{"compound": "reactant complex of the gas-phase ligand exchange Al(CH3CH(CH3)O)(CH3)2 + Zn(C2H5)2 → Al(CH3CH(CH3)O)(C2H5)(CH3) + Zn(C2H5)(CH3)", "system": "S = 0", "method": "PW6B95-D3(BJ)//ωB97X-D3(BJ)", "remark": "not checked against measurements", "enthalpy at 298 K relative to the separated reactants [kJ/mol]": -85.3}